We ran ωB97X-D3(BJ) on gaseous (CF3CO)2O⁺ (doublet, cation of: trifluoroacetic anhydride) and found that its shortest C-F bond length is 1.311 Å, its longest C-F bond length is 1.322 Å, its C-C bond length is 1.585 Å, its shortest C-O bond length is 1.206 Å and its longest C-O bond length is 1.354 Å. We ran ωB97X-D3(BJ) on gaseous CH2FCF2⁺ (singlet, cation of: 1,1,2-trifluoroethyl radical) and found that its shortest C-F bond length is 1.241 Å, its longest C-F bond length is 1.341 Å, its C-C distance is 1.487 Å and its C-H bond length is 1.104 Å. We ran ωB97X-D3(BJ) on gaseous CH2FCF3 (name: 1,1,1,2-tetrafluoroethane) and found that its shortest C-F bond length is 1.339 Å, its longest C-F bond length is 1.373 Å, its C-H bond length is 1.092 Å and its C-C distance is 1.520 Å. We ran ωB97X-D3(BJ) on gaseous C3F8⁺ (doublet, cation of: octafluoropropane) and found that its shortest C-F bond length is 1.281 Å, its longest C-F bond length is 1.318 Å, its shortest C-C bond length is 1.584 Å and its longest C-C bond length is 2.109 Å. We ran ωB97X-D3(BJ) on gaseous n-C3F7OCF=CF2⁻ (doublet, anion of: perfluoro(propyl vinyl ether)) and found that its shortest C-F bond length is 1.330 Å, its longest C-F bond length is 1.397 Å, its shortest C-C bond length is 1.465 Å, its longest C-C bond length is 1.561 Å, its shortest C-O bond length is 1.328 Å and its longest C-O bond length is 1.461 Å. We ran ωB97X-D3(BJ) on gaseous CF3CH=CF2 (name: 1,1,3,3,3-pentafluoropropene) and found that its shortest C-F bond length is 1.315 Å, its longest C-F bond length is 1.339 Å, its shortest C-C bond length is 1.321 Å, its longest C-C bond length is 1.492 Å and its C-H bond length is 1.081 Å. We ran ωB97X-D3(BJ) on gaseous C2HF3⁻ (doublet, anion of: trifluoroethylene) (remark: the ion is at best metastable) and found that its shortest C-F bond length is 1.395 Å, its longest C-F bond length is 1.416 Å, its C-H bond length is 1.091 Å and its C-C distance is 1.430 Å. We ran ωB97X-D3(BJ) on gaseous C2F5Br⁻ (doublet, anion of: bromopentafluoroethane) and found that its shortest C-F bond length is 1.338 Å, its longest C-F bond length is 1.370 Å, its C-C distance is 1.516 Å and its C-Br bond length is 2.693 Å. We ran ωB97X-D3(BJ) on gaseous CF3C≡CF (name: tetrafluoropropyne) and found that its shortest C-F bond length is 1.271 Å, its longest C-F bond length is 1.341 Å, its shortest C-C bond length is 1.190 Å and its longest C-C bond length is 1.467 Å. When gaseous CF3COOH⁻ (doublet, anion of: trifluoroacetic acid) is calculated with ωB97X-D3(BJ) (remark: the ion is at best metastable), the shortest C-F bond length is 1.362 Å, the longest C-F bond length is 1.388 Å, the C-C distance is 1.502 Å, the shortest C-O bond length is 1.271 Å, the longest C-O bond length is 1.437 Å and the O-H bond length is 0.965 Å. When gaseous C3F3⁺ (singlet, cation of: trifluoropropargyl radical) is calculated with ωB97X-D3(BJ), the shortest C-F bond length is 1.228 Å, the longest C-F bond length is 1.258 Å, the shortest C-C bond length is 1.206 Å and the longest C-C bond length is 1.368 Å. When gaseous C3F3⁻ (singlet, anion of: trifluoropropargyl radical) is calculated with ωB97X-D3(BJ), the shortest C-F bond length is 1.367 Å, the longest C-F bond length is 1.421 Å, the shortest C-C bond length is 1.287 Å and the longest C-C bond length is 1.328 Å. When gaseous C2F3I⁻ (doublet, anion of: trifluoroiodoethylene) is calculated with ωB97X-D3(BJ), the shortest C-F bond length is 1.338 Å, the longest C-F bond length is 1.363 Å, the C-C distance is 1.318 Å and the C-I bond length is 2.680 Å. When gaseous CHF2CHF⁺ (singlet, cation of: 1,2,2-trifluoroethyl radical) is calculated with ωB97X-D3(BJ), the shortest C-F bond length is 1.235 Å, the longest C-F bond length is 1.337 Å, the C-C distance is 1.527 Å, the shortest C-H bond length is 1.099 Å and the longest C-H bond length is 1.108 Å.